Simulation summary

Compound  Symmetry  Case  Functional  Lattice parameter a [Å]  Lattice constant c [Å]  Crystallographic density Dx [g/cm^3]  Mean distance to the closest neighbouring atom [Å]  Distance from zinc to the closest atom in its first coordination shell [Å]  Largest Zn–ligand distance in the first coordination shell [Å]
Y3NiZn2Al3 intermetallic  P-62m  uniaxially strained by +1% along [0001]  r2SCAN meta-GGA  6.960  4.184  5.081  2.717  2.762  2.977